Compound & Space group & Case & Method & Average U value from linear response theory [eV] & Mean linear-response V (metal–ligand) [eV] & d-state share of the valence band edge calculated with PBEsol+U+V [%] \\
\hline
LiMnSbO4 & P4/nmm, #129 & element: Mn & PBEsol+U+V & 6.36 & 0.66 & 15 \\
copper iron diselenide & Fmm2, #42 & element: Fe & PBEsol+U+V & 6.09 & 0.57 & 35 \\
Cs2AgF6 & I4/mmm, #139 & element: Ag & PBEsol+U+V & 5.05 & 1.30 & 21 \\
Ac2CoMnO6 & C2/m, #12 & element: Co & PBEsol+U+V & 8.49 & 0.89 & 12 \\
CuMnF4 & C2/m & element: Mn & PBEsol+U+V & 6.59 & 1.14 & 50 \\
chromium antimonate & I41md, #109 & element: Cr & PBEsol+U+V & 6.70 & 1.19 & 13 \\
SrCdOsO5 & C2/c, #15 & element: Os & PBEsol+U+V & 4.76 & 1.26 & 28 \\
sodium ferrite & P41212, #92 & element: Fe & PBEsol+U+V & 6.20 & 1.47 & 13 \\
Mn4NCl5 & C2/m, #12 & element: Mn & PBEsol+U+V & 5.63 & 0.18 & 23 \\
Ca2CoRuO6 & R-3, #148 & element: Co & PBEsol+U+V & 8.76 & 1.52 & 20 \\
SrCoO2 & Cmcm, #63 & element: Co & PBEsol+U+V & 7.42 & 1.29 & 22 \\
CsCuF3 & C2/c, #15 & element: Cu & PBEsol+U+V & 8.01 & 0.72 & 18 \\
NiFe2TiO6 & R3, #146 & element: Fe & PBEsol+U+V & 6.02 & 1.01 & 15 \\
KFeO2 & P212121 & element: Fe & PBEsol+U+V & 6.40 & 1.60 & 13 \\
Cs3CoF6 & I4/m, #87 & element: Co & PBEsol+U+V & 5.68 & 1.71 & 20 \\
Li4MnGaAs3 & Pmmn & element: Mn & PBEsol+U+V & 5.53 & 0.30 & 5 \\
hexagonal FeInO3 & - & element: Fe & PBEsol+U+V & 6.25 & 1.21 & 17 \\
RbCrF3 & P3121 & element: Cr & PBEsol+U+V & 6.81 & 1.39 & 65 \\
Cr(SO4)F & I-4 & element: Cr & PBEsol+U+V & 6.92 & 1.51 & 5 \\
beta-MnO2 & P42/mnm & element: Mn & PBEsol+U+V & 7.71 & 1.44 & 0.0 \\
VTcI6 & P42/m, #84 & element: V & PBEsol+U+V & 5.44 & 0.25 & 1 \\
KNiFeF6 & Pmmm & element: Fe & PBEsol+U+V & 5.54 & 1.36 & 11 \\
vanadium(III) oxyfluoride & Cm, #8 & element: V & PBEsol+U+V & 6.21 & 1.25 & 50 \\
MgRu2O6 & P42/mnm, #136 & element: Ru & PBEsol+U+V & 5.64 & 1.47 & 16 \\